{"compound": "FeB4", "space_group": "Pnnm", "system": "(010) surface, 7.9 Å film", "method": "PBEsol", "magnetization M [μB per atom]": 0.06}
{"compound": "Al8CoCuPtRh", "space_group": "Cmmm", "method": "AM05", "near-Fermi-level density of states (DOS, window half-width ≈ 0.4 eV) [states/eV per atom]": 0.421}
{"compound": "ordered Cd2Sn0.5Si0.5O4", "space_group": "P2/m", "method": "PBEsol+D3", "remark": "doubtful: it includes the strain energy of another functional's geometry", "mixing energy relative to Cd2SnO4 and Cd2SiO4 in the Pbam structure [meV/atom]": 23.42}
{"compound": "rock-salt ScS", "space_group": "Fm-3m", "system": "neutral Sc vacancy, 32-atom cell, S-rich", "method": "PBE", "formation energy [eV]": -2.88}
{"compound": "ordered Al0.625In0.125Ga0.25N", "space_group": "Cm", "method": "PET-OMAD-S (machine-learned potential)", "compression modulus [GPa]": 184}
{"compound": "In3Ga3S3Te2Se", "system": "sheet", "method": "PBEsol", "mean NN distance [angstrom]": 2.524, "height difference Δz between the highest and lowest atoms [angstrom]": 5.119, "unit-cell parameter a [angstrom]": 6.753, "average distance between Se and its 3 nearest neighbours [angstrom]": 2.457, "average distance between Te and its 3 nearest neighbours [angstrom]": 2.647}
{"compound": "(10-10) Al3As3In3P2Sb surface", "space_group": "P31m", "system": "18.6 Å thick film", "method": "PBE", "remark": "doubtful: it includes the strain energy of another functional's geometry", "γ_surf [J m-2]": 0.52}
{"compound": "AlN5Sc3Y", "space_group": "R3m", "system": "neutral nitrogen vacancy (site 5 of 5), 30-atom supercell, referenced to the pure elements", "method": "r2SCAN+D3(BJ)+SOC", "remark": "doubtful: it includes the strain energy of another functional's geometry", "formation energy [eV]": 4.12}
{"compound": "N7Sc6Y", "space_group": "R-3m", "system": "oxygen substitutional on nitrogen (site 4 of 4), O doping level: 14.3%", "method": "TPSS", "near-Fermi-level density of states (DOS, window half-width ≈ 0.4 eV) [states/eV per atom]": 0.138}
{"compound": "MnPdSi", "space_group": "P-62m", "method": "MACE-MPA-0 (machine-learned potential)", "volume [Å^3/atom]": 14.0}
{"compound": "(11-20) AlGaInP3 surface", "space_group": "P3m1", "system": "5.9 Å thick film", "method": "HSE03", "ionization energy [eV]": 5.78}
{"compound": "Si3CGe2", "space_group": "Cm", "system": "As substituting for C (site 2 of 2), 1 in 6", "method": "PBEsol", "near-Fermi-level density of states (DOS, window half-width ≈ 0.4 eV) [states/eV per atom]": 0.112}
{"compound": "(100) CeCoFeGe2 surface", "space_group": "I-4m2", "system": "6.0 Å thick film", "method": "PBEsol", "remark": "doubtful", "WF [eV]": 3.85}
{"compound": "high-temperature clinoenstatite (MgSiO3)", "space_group": "C2/c", "method": "HSE06@PBE", "calculated energy band gap [eV]": 6.35, "measured": "MgSiO3 (enstatite, Pbca): band gap 8.8 eV (300 K, normal-incidence specular reflectance)"}
{"compound": "Hf2O9Pb3Ti", "space_group": "Cm", "method": "WC", "remark": "doubtful", "conduction-band effective mass [m₀]": 0.41}
{"compound": "ordered PtS0.4Se1.6", "space_group": "C2/m", "system": "sheet, number of layers: 2", "method": "PBE+D3(BJ)", "energy of cleavage [J m-2]": 0.67}